formula  symmetry  system  theory  remark  result
tetragonal Ag<sub>2</sub>Au<sub>3</sub>  P4/m, tetragonal  neutral Ag interstitial, 30-atom simulation cell  PBEsol  -  density of electronic states g(E) within roughly 0.4 eV on either side of the Fermi level 0.252 states/eV per atom
C15 Rh<sub>2</sub>Ca  -  Ta-for-Ca substitution, site fraction 1/8  PET-OMAD-S (machine-learned potential)  -  ΔE<sub>sub</sub> 0.52 eV
CrFe3Ir4  I4/mmm  (100) surface, 3.7 Å film  r2SCAN  doubtful: it includes the strain energy of another functional's geometry  surface formation energy 2.87 J/m²
trigonal IrAg<sub>2</sub>F<sub>6</sub>  P-31m, trigonal  Co-for-Ag substitution, site fraction 1/6  PBEsol  -  ΔE<sub>sub</sub> -0.16 eV
tetragonal Al<sub>8</sub>V<sub>4</sub>Sc  I4/mmm, tetragonal  neutral vanadium vacancy, 26-site supercell, all Δμ = 0 relative to the elemental phases  r2SCAN  -  formation energy E<sub>f</sub> 2.12 eV
triclinic AlGaHgS<sub>3</sub>Se  P1, triclinic  neutral H at an interstitial site, 35-atom simulation cell  HSE06  -  theoretical maximum gap around the Fermi energy 2.526 eV; theoretical ε(lowest unoccupied) − ε(highest occupied) 0.000 eV
tetragonal Al<sub>2</sub>NiMn  P4/mmm, tetragonal  -  r2SCAN  -  theoretical VBM–CBM gap 0.00 eV
orthorhombic InZnNO(100) slab  Pca2<sub>1</sub>, orthorhombic  14.7 Å thin film  HSE06  -  surface formation energy 1.17 J/m²
Co<sub>3</sub>FeSc<sub>4</sub>  -  slab model of the (100) surface, roughly 9 Å in thickness, a {110} face of the cubic parent, outermost cobalt substituted with nickel  r2SCAN  -  magnetic moment per atom 0.17 μ_B/atom
CaPt2B2C  I4/mmm  neutral C vacancy, 30-atom cell  SOGGA  -  density of electronic states g(E) within roughly 0.4 eV on either side of the Fermi level 0.195 states/eV per atom
Ti2MoGe6  C222  (001) surface, 6.7 Å film  PBEsol  -  workfunction 4.06 eV
Zr8N2O  C2/m  (010) surface, 11.5 Å film  LDA  -  density of electronic states g(E) within roughly 0.2 eV on either side of the Fermi level 0.798 states/eV per atom
monoclinic Sn<sub>2</sub>Ag<sub>2</sub>Ba<sub>3</sub>  C2/m, monoclinic  -  MACE-MPA-0 (machine-learned potential)  without LO-TO splitting  highest optical phonon frequency at Γ 118 1/cm
monoclinic Sn<sub>3</sub>Ge<sub>5</sub>Si<sub>4</sub>  Pm, monoclinic  -  SG4  -  density of electronic states g(E) within roughly 0.4 eV on either side of the Fermi level 0.101 states/eV per atom
hexagonal GaIr<sub>3</sub>Y<sub>2</sub>  P6<sub>3</sub>/mmc, hexagonal  -  HISS  -  density of electronic states g(E) within roughly 0.4 eV on either side of the Fermi level 0.424 states/eV per atom
ScVO4  Cmcm  Sn substituting for V, 1 in 6  PBEsol  -  ΔE<sub>sub</sub> 6.37 eV
monoclinic Pd<sub>6</sub>MnV<sub>2</sub>(001) slab  C2/m, monoclinic  7.7 Å thin film  r2SCAN  -  workfunction 4.47 eV
orthorhombic TaSrNO<sub>2</sub>  Ima2, orthorhombic  -  MACE-MPA-0 (machine-learned potential)  -  atomic volume 13.4 A^3/atom
orthorhombic AgKO<sub>2</sub>  Pmmm, orthorhombic  neutral K vacancy, 32-site supercell, all Δμ = 0 relative to the elemental phases  AM05  doubtful: it includes the strain energy of another functional's geometry  formation energy E<sub>f</sub> 3.01 eV
cubic Bi<sub>4</sub>Si<sub>3</sub>O<sub>12</sub>  I-43d, cubic  -  MACE-MPA-0 (machine-learned potential)  -  formation energy -2.20 eV/atom
triclinic ZrNa<sub>2</sub>Ge<sub>2</sub>SO<sub>6</sub>  P1, triclinic  distant pair  vdW-DF2  -  theoretical maximum gap around the Fermi energy 3.143 eV; theoretical ε(lowest unoccupied) − ε(highest occupied) 3.143 eV
hexagonal ordered Cs<sub>0.5</sub>Rb<sub>0.5</sub>LaO<sub>2</sub>  P-6m2, hexagonal  neutral Cs vacancy, 32-site supercell, all Δμ = 0 relative to the elemental phases  MACE-MPA-0 (machine-learned potential)  -  formation energy E<sub>f</sub> 1.18 eV
monoclinic ordered Sn<sub>0.375</sub>Ge<sub>0.625</sub>Se<sub>0.25</sub>Te<sub>0.75</sub>  Cm, monoclinic  neutral Se vacancy (next to 3 Ge and 3 Sn), 48-site supercell, all Δμ = 0 relative to the elemental phases  PBEsol  -  formation energy E<sub>f</sub> 2.13 eV
monoclinic ordered MgGeP<sub>0.5</sub>SbAs<sub>0.5</sub>  C2, monoclinic  -  r2SCAN  -  harmonic average of the effective mass of holes over crystal directions 0.191 m0; polycrystalline shear modulus in the Voigt-Reuss-Hill approximation 25.53 GPa; Hill Young's modulus E<sub>H</sub> 65.95 GPa; energy relative to the composition-weighted average of Mg<sub>2</sub>Ge<sub>2</sub>PAs<sub>3</sub> and Mg<sub>2</sub>Ge<sub>2</sub>PSb<sub>3</sub> in their C2 forms 23.11 meV atom⁻¹; VRH Poisson's ratio 0.292; longitudinal acoustic velocity (polycrystalline average) 4.562 km s⁻¹